Simulation summary

Compound; Space group; System; Functional; Result
YNbGe; I4/mmm; -; DFT (r2SCAN); "distance between the nearest niobium and germanium atoms 2.80 angstrom; distance between the nearest yttrium and germanium atoms 2.94 angstrom"
Pd₂Pt₃Zn₄; P-3m1; -; DFT (r2SCAN); "real part of the dielectric function at 633 nm -9.3; optical dielectric constant (imaginary part, 633 nm) 15"
CsNaGa2Cl8; R-3; -; r2SCAN + SOC; electronic band gap at the r2SCAN+SOC level 5.24 eV
La₂SiTe; P6₃/mmc; -; r2SCAN+rVV10; "tellurium 5s band centre (filled states only, Fermi level at zero) -11.00 eV; per-atom electron population of the occupied Te(5p) states 4.6; tellurium 5p band centre (filled states only, Fermi level at zero) -2.72 eV"
TaPt5Cu2; I4/mmm; -; DFT (r2SCAN); ρλ along the worst axis 20.5 ×10⁻¹⁶ Ω m²
Sr₂RhPtZn₆; Fm-3m; -; DFT (r2SCAN); "mean Bader atomic volume of strontium 21.2 Å3; mean Bader atomic volume of rhodium 23.3 Å3; mean Bader atomic volume of platinum 27.2 Å3; mean Bader atomic volume of zinc 21.5 Å3"
CaPd₃Al; Cm; -; DFT (r2SCAN); volume per atom 18.0 Å^3/atom
C₁₀H₁₅N₃O₂; P2/c; -; r2SCAN+rVV10; "conduction-band effective mass at 8° from the c axis 5.2 m₀; electron effective mass m* along a direction tilted 8° from the reciprocal axis a* 16 m₀"
YTh₂B₆C₃; P6/mmm; -; DFT (r2SCAN); DOS at the Fermi level 0.23 per eV per atom
MoPt₂Ge₂Si; Pmc2₁; -; DFT (r2SCAN); total DOS at the Fermi energy calculated with SOC 0.20 per eV per atom
YPd₃Sb₂; C2/m; 121Sb Mössbauer spectrum; DFT (r2SCAN); average isomer shift relative to InSb 1.95 mm/s
Be₂(BO₃)Cl; R-3c; -; DFT (r2SCAN); calculated minimum direct band gap 6.54 eV